Calculated properties

According to DFT-PBEsol, a Ta substitutional on W (TaW) (site 1 of 2) in W₄MoN₅ in #187 (site fraction 1/16) has a substitution energy of -2.20 eV.

According to HISS+SOC, Li₆UO₆(10-11) in #166 (thickness t = 5.2 Å) has a theoretical band gap of 4.82 eV.

According to PET-OMAD-S (machine-learned potential), NbWSiC₃ in #8 has a volume of 12.3 Å³ per atom.

According to optB86b-vdW, CaCuO₂ in #65 has a density of states within about 0.2 eV of the Fermi level of 0.233 states/eV per atom.

At the DFT-r2SCAN level, a neutral S self-interstitial (Sᵢ) in Na₅InS₄ in #11 (40 atoms per supercell) shows a theoretical widest gap near the Fermi level of 2.194 eV and a theoretical gap between filled and empty levels of 2.194 eV.

At the MACE-MPA-0 (machine-learned potential) level, a Ca substitutional on Hf (CaHf) in cotunnite HfO₂ in #62 (site fraction 1/16) shows a substitution energy of 5.54 eV.

At the MEAM (force field) level, Pt₅Al(100) in #12 (thickness t = 22.9 Å) shows a surface energy of 2.32 J/m².

According to vdW-DF, ZnTe in #181 has a theoretical widest gap near the Fermi level of 0.560 eV and a theoretical gap between filled and empty levels of 0.560 eV. Experiment gives ZnTe (sphalerite, F-43m) a band gap of 2.2 eV.